At the PBEsol ΔSCF on r2SCAN geometries level, F on S's site next to P on S's site in 2H-MoS2 [P63/mmc] (2H polytype, at the measured lattice, charge 0, atom: Mo with 1 F at 2.23 Å, 4 S at 2.37 to 2.40 Å and 1 P at 2.41 Å, 2.2 Å from the defect) (remark: such values missed their lab check, which had only other elements) shows a Mo 3d binding energy shift with respect to the pristine bulk of -0.05 eV.